amorphous InGaZnO₄, Zn atom (neighbours O at 1.88, 1.91, 1.98 and 2.06 Å; nearest metal In at 2.92 Å; 2.21 Å from the defect) at interstitial H (charge +1; as a hydroxyl; nearest metals Zn at 2.2 Å, In at 2.5 Å, In at 2.6 Å, Ga at 2.6 Å and In at 2.7 Å) by r2SCAN ΔSCF (remark: not checked against measurements; a learned potential made the glass; without the cell's charged background, about 0.2 eV higher per unit of positive charge) → Zn 2p chemical shift in binding energy, referenced to the average of all Zn sites in the defect-free film 0.53 eV